Calculated properties

Crystal, Symmetry, System, Method, Result
Cu4ScYZr6, "I4mm, no. 107", -, HSEsol, density of states within about 0.4 eV of the Fermi level 0.660 states/eV per atom
IrNi2PtSc2, "C2/c, no. 15", -, r²SCAN, density of states within about 0.4 eV of the Fermi level 0.820 states/eV per atom; energy relative to the C2/m order 13.78 meV/atom
HgNa, "Pmma, no. 51", "P = 4 GPa, initial space group Cmcm", DFT-LDA, density of states within about 0.4 eV of the Fermi level 0.370 states/eV per atom
S8TaW3, "Imm2, no. 44", at 3 gigapascals, rev-vdW-DF2, density of states within about 0.4 eV of the Fermi level 0.254 states/eV per atom
C7Si2Ti2W3, "R3m, no. 160", "+2% [0001] uniaxial strain, lateral dimensions fixed", GGA-PBEsol, "density of states within about 0.4 eV of the Fermi level 0.413 states/eV per atom; energy relative to the unstrained cell 5.456 meV/atom; uniaxial stress, positive in tension 7.061 GPa"
Ru6Si5Ti, "Cmmm, no. 65", -, r²SCAN+SOC, density of states within about 0.4 eV of the Fermi level 0.167 states/eV per atom
TaMo6Cr, C2/m, C2/m order, GGA-PBEsol, density of states within about 0.4 eV of the Fermi level 0.590 states/eV per atom; highest zone-centre vibration of the computed cell 270.4 cm⁻¹; energy relative to the Cmmm order -8.414 meV/atom
STe3VW, "P3m1, no. 156", -, rev-vdW-DF2, density of states within about 0.4 eV of the Fermi level 0.445 states/eV per atom; spin polarisation near the Fermi level -11.50 %; largest spin moment on one atom 0.762 μB